{"compound": "4H-SiC", "space_group": "#186", "system": "pair made of a substitutional vanadium impurity at the Si site and F at an interstitial site, 4H polytype, charge -2, spin 1, on the hexagonal site of Si, about Cs symmetry, nucleus: V with 1 F at 1.92 Å and 4 C at 2.03 to 2.09 Å, part of the defect and with the most spin", "method": "r²SCAN on HSE06 geometries", "remark": "not checked against measurements", "quadrupole coupling eQVzz/h of ⁵¹V [MHz]": 9.46}